DFT results

With rev-vdW-DF2//r2SCAN+rVV10, we obtain for the reaction O-H* + SiHCl3 → O-SiHCl2* + HCl (first ligand exchange) on alpha-cristobalite SiO2 (101) surface, single silanol coverage 4.9 /nm² (1.63 nm² cell) (remark: r2SCAN+rVV10 missed its lab check on barriers) an activation barrier relative to the adsorbed state of 0.79 eV, a ΔE‡ measured from the infinitely separated reactants of 0.41 eV, an activation energy of the reverse reaction starting from the adsorbed products of 1.12 eV and a ΔE‡_overall, largest rise from any state to a subsequent one, desorption step included of 0.79 eV. Calculations on the reaction Al(iBu)3 → C12H26Al* + H* (by C-H scission; Al(iBu)3 = triisobutylaluminium) on bare (110) face of tungsten (1.48 nm² cell) with optB88-vdW//r2SCAN+rVV10 (remark: r2SCAN+rVV10 missed its lab check on barriers) yield an activation energy from the adsorbed state of 0.45 eV and a transition-state level, with the zero of energy at the separated reactants of -2.09 eV. Calculations on the reaction H* + H* → H2(g) (recombinative desorption) at neighbouring atoms of two dimers in one row (Si-H and Si-H) on otherwise clean Si (001)-2×1 surface with +1.5% in-plane lattice strain (2.44 nm² cell) with rev-vdW-DF2//r2SCAN+rVV10 (remark: r2SCAN+rVV10 missed its lab check on barriers; a bare dimer is flat rather than buckled in some state; on this stretched face a flat dimer may be lower) yield an activation energy barrier (Ea) of 2.01 eV and an activation energy of the reverse reaction starting from the adsorbed products of 0.12 eV. Calculations on the reaction O-H* + SiH3Cl → O-SiH3* + HCl on a-Al2O3 slab with 7.2 surface OH per nm² (1.11 nm² cell) with HSE06-D3(BJ)//r2SCAN+rVV10 (remark: r2SCAN+rVV10 missed its lab check on barriers; a higher saddle may lie on the way; includes a surface proton's move; one patch of a glass that a learned potential made; other bonds change too; the saddle may be that of another motion; the slab has a lower form) yield an activation energy from the adsorbed state of 0.71 eV. With RPBE//r2SCAN+rVV10, we obtain for the reaction SiH3* + H* → SiH2* + H2(g) (elimination from an adsorbed fragment; the group's H leaves with the other site's H) at two bonded surface atoms (Ge-SiH3 and Ge-H) on Si(110) with H termination away from the reaction site (1.25 nm² cell) (remark: not checked against measurements; may be too high, as the path was followed without spin) an activation energy barrier (Ea) of 2.08 eV. With RPBE//r2SCAN+rVV10, we obtain for the etch step (*N)2(*NH)SiBr + HF(g) + H2O(g) → (*N)2(*NH)SiF + HBr(g) + H2O(g) (HF replacing Br, with H2O as the proton's relay) on β-phase Si3N4 (0001) surface functionalized with NH2 at 6.0 groups/nm² and NH at 6.0 groups/nm² (1.50 nm² cell) (remark: r2SCAN+rVV10 missed its lab check on barriers; a higher saddle may lie on the way; the saddle covers only part of the step) an activation barrier relative to the adsorbed reactants of 1.39 eV, a transition-state energy minus the sum of the isolated reactant energies of 0.70 eV and a reverse barrier height measured from the adsorbed product state of 1.63 eV. With r2SCAN+rVV10, we obtain for the reaction SiCl2(g) + H* → SiHCl2* (insertion in a surface bond) at a surface C atom at a step's edge on vicinal 4H-SiC(0001) surface with bilayer steps and H termination (2.62 nm² cell) (remark: not checked against measurements) an activation barrier relative to the adsorbed state of 2.05 eV, a ΔE‡ measured from the infinitely separated reactants of 1.63 eV, a reverse activation barrier Ea(rev) of 2.98 eV and an effective energy barrier (largest climb from any state to any later state on the path) of 2.05 eV. With rev-vdW-DF2//r2SCAN+rVV10, we obtain for the reaction Et* + H* → C2H6 (ligand's removal by adsorbed hydrogen; following C2H6 → Et* + H*) on Mo(110) surface, no adsorbates or surface termination groups (1.12 nm² cell) (remark: not checked against measurements) an activation energy barrier (Ea) of 1.40 eV and an activation energy of the reverse reaction starting from the adsorbed products of 0.64 eV. With rev-vdW-DF2//r2SCAN+rVV10, we obtain for the reaction Cl* + H* → HCl(g) (recombinative desorption) at neighbouring atoms of two dimers in one row (Si-Cl and Si-H) on otherwise clean Si(001) 2×1 surface with one substitutional Sb atom dimerised with the first atom (2.36 nm² cell) (remark: r2SCAN+rVV10 missed its lab check on barriers; the saddle may be that of another motion) an activation energy barrier (Ea) of 2.43 eV, a reverse barrier relative to an intermediate state of 0.11 eV and a ΔE‡_overall, largest rise from any state to a subsequent one, desorption step included of 2.73 eV. With ωB97M-V//r2SCAN+rVV10, we obtain for the reaction GaCH3(g) + H* → GaH(CH3)* (insertion in a surface bond) at a surface P atom on H-covered GaP(001)-2×2 (one H on each dimer, 1.18 nm² cell) (remark: not checked against measurements) an activation barrier relative to the adsorbed state of 0.82 eV, a ΔE‡ measured from the infinitely separated reactants of 0.33 eV and a reverse activation barrier Ea(rev) of 1.81 eV. Calculations on the reaction Si-O + H2 → Si-H + H-O of one molecule with one Si-O bond in OSG network (SiCOH) of composition Si22C22O33H66 with as many CH3 groups as silicon atoms (at the bond with the lowest transition state found) with r2SCAN on r2SCAN+rVV10 geometries (remark: barely checked against measurements; the glass is a bond-switching model; probably about 0.2 eV too low, to judge by coupled cluster on molecules) yield an Ea (from the molecule's lowest state next to the bond) of 2.56 eV. With optB88-vdW//r2SCAN+rVV10, we obtain for the reaction SiMe2(NMe2)2 → SiMe2(NMe2)* + NMe2* (SiMe2(NMe2)2 = bis(dimethylamino)dimethylsilane) on bare (111) face of platinum (1.07 nm² cell) (remark: r2SCAN+rVV10 missed its lab check on barriers; its electronic state is in doubt) an activation energy from the adsorbed state of 1.02 eV and a transition-state level, with the zero of energy at the separated reactants of -0.65 eV. Calculations on the reaction AsH3(g) → AsH2* + H* (dissociative adsorption) at two bonded surface atoms (bare Ge and bare Ge) on otherwise H-covered Ge(110) (1.36 nm² cell) with HSE06-D3(BJ)//r2SCAN+rVV10 with a CCSD(T) cluster correction (remark: r2SCAN+rVV10 missed its lab check on barriers) yield an activation barrier relative to the adsorbed state of 0.85 eV, a ΔE‡ measured from the infinitely separated reactants of 0.12 eV and a reverse activation barrier Ea(rev) of 2.07 eV. With rev-vdW-DF2//r2SCAN+rVV10, we obtain for the ligand transfer Cl* + H(Me2amd) → Me2amd* + HCl (Me2amd = N,N'-dimethylacetamidinate), which hands Me2amd to a top Mg atom (originally bonded to 5 Cl) on MgCl2(10-14) (1.56 nm² cell) (remark: r2SCAN+rVV10 missed its lab check on barriers; a lower path may exist; the saddle may be that of another motion) an activation barrier relative to the adsorbed state of 2.04 eV, a relative energy of the transition state, with the separated reactants as zero of 0.69 eV and an Ea,rev (from the adsorbed products) of 0.25 eV. Calculations on the reaction WCl5 → WCl4* + Cl* on a-HfO2 slab with 6.7 surface OH per nm² (1.19 nm² cell) with rev-vdW-DF2//r2SCAN+rVV10 (remark: r2SCAN+rVV10 missed its lab check on barriers; a higher saddle may lie on the way; includes a rearrangement of the surface; one patch of a glass that a learned potential made; other bonds change too) yield an activation energy from the adsorbed state of 0.32 eV. Calculations on the etch step *AlF2 + HCl(g) → *AlF2-Cl + H (on 1 N) (HCl splitting its H-Cl bond) on AlN(0001), with three F for every four top Al atoms (1.00 nm² cell) with r2SCAN+rVV10 (remark: not checked against measurements; a higher saddle may lie on the way; a lower path may exist; the polar slab has an unscreened field; the saddle covers only a later part of the step) yield an activation barrier relative to the adsorbed state of 1.34 eV and a relative energy of the transition state, with the separated reactants as zero of 0.05 eV. Calculations on the etch step SF6(g) → 2 F (each on 1 Si) + SF4 (on 1 Ni), where the SF4 is held only through its F, with no bond from its S to the surface (SF6 breaking its S-F bond) on bare NiSi(010), in the setting Pnma, whose b is the shortest axis (1.13 nm² cell) with RPBE//r2SCAN+rVV10 (remark: not checked against measurements; a structure isn't fully relaxed; the surface is metastable, as it has a lower form) yield an activation barrier relative to the adsorbed state of 0.28 eV, a relative energy of the transition state, with the separated reactants as zero of 0.43 eV, a barrier height for the reverse reaction of 4.95 eV and an overall activation barrier (maximum energy increase from any state to a subsequent one) of 0.43 eV. With optB88-vdW//r2SCAN+rVV10, we obtain for the reaction MoCl5 → MoCl5* (between the inhibitors) at a full inhibitor layer of acetic acid (bound by AcOH → C2H3O2* + ½ H2; 6.7 per nm²), less one molecule per cell, on bare Cu(111) (1.48 nm² cell) (remark: not checked against measurements; the adsorbed precursor is ionized, so this holds only at about one per cell; the inhibitors move aside, over an unknown barrier; the top may be a constrained point on the way into the layer) an activation energy from the adsorbed state of 0.59 eV. With rev-vdW-DF2//r2SCAN+rVV10, we obtain for the reaction Ru(EtCp)2 → C14H17Ru* + H* (by C-H scission, on the surface's metal atoms; Ru(EtCp)2 = bis(ethylcyclopentadienyl)ruthenium) at a full inhibitor layer of butylamine (bound by BuNH2 → C4H10N* + ½ H2; 5.6 per nm²) on clean TiN(100) (1.78 nm² cell) (remark: not checked against measurements; a higher saddle may lie on the way; from a constrained structure, not a true saddle; its electronic state is in doubt; other bonds change too) an activation energy from the adsorbed state of 2.98 eV.